the PtCu6(100) surface in C2/m (thickness t = 4.3 Å) was studied in PBE, where its E_vac − EF equals 4.66 eV.
Within PBE, BaSrTiSnO6 in Pmmm is found to have an average volume per atom of 13.5 Å^3/atom.
A sheet of BiSbTe3 in R3m (2 layers) was studied in r²SCAN+D4 (remark: doubtful), where its EA equals 4.29 eV.
Within PET-OMAD-S (machine-learned potential), the ordered Mg0.5Zn0.5O(010) surface in C2/m (thickness t = 4.5 Å) is found to have a surface energy σ of 2.01 J/m².
When PbS (Fm-3m) is measured, the longitudinal speed of sound is 3460 m/s, or 3.46 km/s (NaCl type), the transverse speed of sound is 1910 m/s (NaCl type) and the Debye temperature is 227 K (200 K, calorimetric). galena (lead sulfide) in Fm-3m was studied in r2SCAN, where its longitudinal sound speed in the polycrystalline material equals 3.656 km/s, its S-wave velocity of the polycrystalline material equals 2.061 km/s and its Debye temperature (elastic) equals 228.3 K.
the ordered Sn0.5Ge0.5O2(100) surface in P-421m (thickness t = 9.2 Å) was studied in PET-OMAD-S (machine-learned potential), where its surface energy σ equals 1.11 J/m².
A neutral Bi vacancy in NaBiF6 in Fm-3m (32-atom cell) was studied in r2SCAN, where its mean outward displacement of first-shell atoms from the defect site equals -0.392 Å and its maximum atomic displacement in the host lattice equals 0.392 Å.
Within HSEsol, the ordered HgSe0.5Te0.5(110) surface in Pmc21 (thickness t = 7.8 Å) is found to have a calculated direct band gap of 1.220 eV.
ordered ThSe1.5S1.5 in Pm was studied in r²SCAN+D3(BJ), where its electron band mass equals 0.58 m₀.
The (010) surface of Ta2AsP in Imm2 (3.4 Å film) was studied in SevenNet-l3i5 (machine-learned potential), where its surface energy σ equals 1.56 J/m².
The (11-20) surface of Cd3Hg2S3Se2 in R3m (6.4 Å film) was studied in PBE, where its E_vac − E_VBM equals 5.64 eV.
Within PBE, the pyrite-type nickel diarsenide(001) surface (thickness t = 5.8 Å) (remark: doubtful) is found to have an E_vac − EF of 4.75 eV.
the chalcopyrite copper gallium telluride(110) surface in I-42d (thickness t = 4.3 Å) was studied in PBE, where its mean NN distance equals 2.559 Å, its height difference between the highest and lowest nuclei in the film equals 2.882 Å and its minimum atomic pair distance r_min equals 2.530 Å.
The (110) surface of CdO in Fm-3m (5.1 Å film) was studied in LDA, where its E_vac − EF equals 4.83 eV.
Within PBEsol, TiCu2Al in P4mm (remark: doubtful: it includes the strain energy of another functional's geometry) is found to have an E_f of -0.19 eV per atom.
Within HSE06@PBE, an atomically thin sheet of SnBiSbTe4 in P21/m (2-layer-thick film) is found to have a calculated direct band gap of 0.669 eV.
A neutral Ge-on-Si antisite (next to 4 Ge) in Ge3Si2 in R-3m (30-atom cell, Ge-rich) was studied in LDA (remark: doubtful: it includes the strain energy of another functional's geometry), where its energy of formation equals -0.01 eV.
Within PBE, a neutral Mg interstitial in Mg2SSe in I-4m2 (32-atom cell) is found to have a calculated maximum bandgap in the neighbourhood of the Fermi energy of 2.389 eV and a calculated energy gap between occupied and unoccupied states of 0.000 eV.
Within rSCAN, the NiAuSn2(10-10) surface in P-3m1 (thickness t = 10.8 Å) is found to have a density of states N(E) averaged over approximately EF ± 0.2 eV of 0.573 states/eV per atom.
the NiCuAl(010) surface in Cm (thickness t = 8.2 Å) was studied in PBE, where its E_vac − EF equals 4.26 eV.
Within r2SCAN, Si substituting for Al (next to 4 As) in Ga2Al2SbAs3 in C2 (1 in 12) is found to have a calculated maximum bandgap in the neighbourhood of the Fermi energy of 0.590 eV and a calculated energy gap between occupied and unoccupied states of 0.000 eV.
ordered Cd0.5Zn0.5Sn0.5Ge0.5O3 in R3 was studied in PBE, where its electron band mass equals 0.21 m₀.
In experiments on bulk Y2O3 (cubic, Ia-3), the band gap is 5.6 eV. Within HSEsol, the A-type yttrium oxide(0001) surface (thickness t = 5.8 Å) is found to have a calculated direct band gap of 5.559 eV.
Sb incorporated on the Sn sublattice (3-fold site) in Sn2SiS4 in P21/c (sublattice concentration 1/8) was studied in rev-vdW-DF2 (remark: doubtful), where its unit cell dimension a equals 8.227 Å and its per-atom volume change ΔV/V0 equals -0.542 %.